PET-OMat-S (machine-learned potential) gives the VNbC₂(112̄0) surface (space group #187) (8.8 Å film) an E_surf of 2.35 J m-2.